| crystal | case | functional | remark | isotropic ¹⁴N hyperfine coupling a [MHz] | axial ¹⁴N hyperfine coupling b (A∥ = a + 2b) [MHz] |
|---|---|---|---|---|---|
| AlN | $\mathrm{Ga_{Al}}$-$\mathrm{Hf_{Al}}$ pair, charge 0, spin 1/2, about C1 symmetry, nucleus: N with 4 Al at 1.87 to 1.90 Å, 3.56 Å from the atom with the most spin | r²SCAN on HSE06 geometries | in a test radical the isotropic part was over 25% off the all-electron value | 28.6 | 1.91 |